Within RPBE, pseudomorphic Ru on bare cubic TaN(100) (remark: the same calculation in r2SCAN+rVV10 missed its lab check on wetting; includes a change of the substrate itself; a form with a torn or sheared substrate is lower; a soft, vacancy-free slab, unlike the real crystal; the slab's layers can slide, which moves energies by 0.2 eV) is found to have an energy per atom to add ML 3, referenced to strain-free bulk metal of 0.22 eV.

Within RPBE, pseudomorphic Ni on Ir(110) (remark: the same calculation in r2SCAN+rVV10 missed its lab check on wetting; two layers have merged into one denser, buckled layer) is found to have an energy per atom to add ML 3, referenced to strain-free bulk metal of 0.13 eV.

Within r2SCAN+rVV10, pseudomorphic Zn on Au(110) (remark: this method missed its lab check on wetting; two layers have merged into one denser, buckled layer) is found to have an energy per atom to add ML 3, referenced to strain-free bulk metal of -0.21 eV and an energy to add 2 monolayers together from the unstrained bulk metal, per cell with one atom in each of -0.39 eV.

an iron film strained to the in-plane lattice constant of bare, titanium-terminated TiN(111) was studied in rev-vdW-DF2 (remark: the same calculation in r2SCAN+rVV10 missed its lab check on wetting; the slab's magnetism may be an artefact), where its energy per atom to add ML 3, referenced to strain-free bulk metal equals 0.56 eV.

Within RPBE, pseudomorphic Os on Ti(0001) (remark: the same calculation in r2SCAN+rVV10 missed its lab check on wetting; the slab's magnetism may be an artefact) is found to have an energy per atom to add ML 3, referenced to strain-free bulk metal of 0.19 eV.

coherently strained Re on Au(110) was studied in r2SCAN+rVV10 (remark: this method missed its lab check on wetting), where its energy per atom to add ML 3, referenced to strain-free bulk metal equals -0.17 eV.